{"compound": "CsLiTl2Se2", "space_group": "Pmc21", "method": "r²SCAN+rVV10", "E_f [eV per atom]": -0.88}
{"compound": "Mn(HF2)2", "space_group": "Fddd, #70", "method": "r²SCAN+U", "mean combined spin moment of each Mn atom and the polarization it induces [μ_B]": 5}
{"compound": "RbAcCuO3", "space_group": "C2/m, #12", "method": "r2SCAN", "E_above_hull [meV per atom]": 13, "cohesive energy [eV per atom]": 4.92, "density [g/cm3]": 6.81, "ΔEf with SOC [eV per atom]": -2.139}
{"compound": "La3Ir2Pt2Ge4", "space_group": "Immm, #71", "method": "r2SCAN", "bulk elastic modulus [GPa]": 128}